Simulation summary

In the lab, unstrained AlN (zinc blende, F-43m) shows a band gap of 5.34 eV (indirect). Calculations on AlN (F-43m) (+2% biaxial strain in the (111) plane) with HSE06 hybrid DFT yield a calculated band gap of 4.40 eV.
With r2SCAN meta-GGA, we obtain for ZnCd3S3Se (Pm, no. 6) a calculated band gap of 1.64 eV.
With r2SCAN meta-GGA, we obtain for spinel Ti2MgO4 (pressure: 5 GPa) a DOS within ~0.4 eV of EF of 0.559 states/eV per atom.
With DFT-LDA, we obtain for WTiO5 (I4mm, no. 107) (pressure: 1.5 GPa) a length of lattice vector a of 5.095 angstrom, a unit-cell parameter c of 9.117 angstrom, a ρ of 4.374 g/cm^3, a min. Ti–1NN distance of 1.839 angstrom, a largest Ti–ligand distance in the first coordination shell of 1.867 angstrom and a relative volume change of -1.055 %.